Computed values

According to r²SCAN ΔSCF on r²SCAN+rVV10 geometries, a surface Hf atom (bonded to 6 O, and to N of the adsorbate; 1.9 Å below the adsorbate-free surface's top heavy atom) beside reacted Hf(NEtMe)4 (turned into C12H33HfN4 (with H from the slab, on Hf and O)) on hydroxylated (-111) facet of m-HfO2 bearing 2.3 terminal and 2.3 bridging OH groups plus 2.3 adsorbed H2O per nm² (coverage 0.76 per nm²) (remark: its lab check passed, but had no case like this; its calibration, in a metal, may not carry over; other products may be lower; less sure for a transition metal in a compound) has a Hf 4f7/2 core ionization energy (relative to the vacuum level of the surface with no adsorbate, calibrated using one experimental peak) of 20.92 eV.
At the RPBE//r²SCAN+rVV10 level, the reaction O-Mo(NtBu)2(NMe2)* → O-Mo(NtBu)(NMe2)(NH)* + Me2C=CH2 (alkene elimination; following O-H* + Mo(NtBu)2(NMe2)2 → O-Mo(NtBu)2(NMe2)* + HNMe2; the grafted Mo is bonded to one O of the surface) on hydroxylated (101) surface of α-cristobalite SiO2, 4.9 OH nm⁻², all single silanols (1.63 nm² cell) (remark: not checked against measurements; a lower path may exist) shows an activation energy (largest minimum-to-saddle rise) of 2.75 eV.